First-principles data

| Compound | Symmetry | System | Method | Remark | Result | expt. |
|---|---|---|---|---|---|---|
| CuInBi | I4mm, tetragonal | - | rev-vdW-DF2 | doubtful | mean Fermi velocity 8.516 10⁵ m/s | - |
| double perovskite Ba2CoMoO6 | - | at 5 GPa | r²SCAN | - | calculated band gap 0.00 eV | - |
| NaBiSSe | R3m, rhombohedral | - | PET-OMAD-S+D3(BJ) (machine-learned potential) | - | volume 23.6 Å³/atom | - |
| InAlPAs | Pmn21 | - | PET-OMat-S (machine-learned potential) | without LO-TO splitting | top optical phonon 393 cm-1 | - |
| Zr4GeP7 | Pm, monoclinic | - | PET-MAD-S 1.6 (machine-learned potential) | - | lowest optical phonon at the zone centre (negative if imaginary) 100.0 cm⁻¹ | - |
| YPtCu4 | F-43m, cubic | - | GGA-PBEsol | - | volume 14.0 Å³/atom | - |
| Sn2P | I4_1/amd, tetragonal | +1.5% biaxial strain in the (001) plane | GGA-PBEsol | - | volume 23.2 Å³/atom | - |
| rock-salt AgF | - | - | PBE+SOC | - | calculated band gap 0.00 eV | band gap = 2.8 eV |